DFT results

## ordered Ba₀.₅Ca₀.₅O₂ (space group #2)
PBE0, of the electrons alone, at long wavelengths results
birefringence: 0.099
refractive index: 1.754

## Au₂BaO₄ (space group #88)
r²SCAN results
density: 9.18 g/cm³
energy above competing phases: -226 meV/atom
cohesive energy: 4.07 eV/atom

## MgAl3 (space group P4/mmm), (001) surface
r²SCAN results
surface energy: 0.98 J/m2

## ordered Ge₀.₂₅Si₀.₇₅ (space group #33)
r²SCAN results
electronic permittivity by r2SCAN: 12.21

## TaVIr2Si2 (space group P-4m2)
r²SCAN results
volume: 16.4 Å³/atom

## Fe₈Mn₆Si₆TiV₃ (space group #47)
r²SCAN results
largest atomic moment: 2.73 μB
magnetisation: 0.00 T
size of the spin polarisation at Fermi level: 0.00 %
lead of parallel spins over the best other order: -4 meV per magnetic atom

## AsSc₂Te (space group #194)
r²SCAN results
volume: 22.9 Å³/atom

## LiNbO3-type ZnSnO3 (space group R3c), carriers: electrons
PBEsol, with the gap widened to HSE06's results
electronic permittivity with the gap widened to HSE06's: 4.2
static permittivity with the gap widened to HSE06's: 16.8